DFT results

crystal & space group & functional & net spin moment [μ_B/atom] \\
\hline
CeLi$_{2}$KI$_{6}$ & R3 & r2SCAN+U & 0.1 \\
C24H28EuLiN8S4 & C2 & r2SCAN+rVV10 & 0.1 \\
FeCa$_{2}$LiN$_{2}$ & P4$_{2}$/mnm & DFT (r2SCAN) & 0.0 \\
SrCoZr2N4 & Cmcm & DFT (r2SCAN) & 0.0 \\
AuPtF$_{6}$ & P$\bar{1}$ & DFT (r2SCAN) & 0.1 \\
Pt$_{3}$PdV$_{2}$ & Cmmm & DFT (r2SCAN) & 0.0 \\
C$_{4}$H$_{12}$F$_{3}$FeN$_{2}$O$_{4}$S & P$\bar{1}$ & r2SCAN+rVV10 & 0.0 \\
VAg$_{2}$Br$_{6}$ & C2/c & r2SCAN+U+rVV10 & 0.1 \\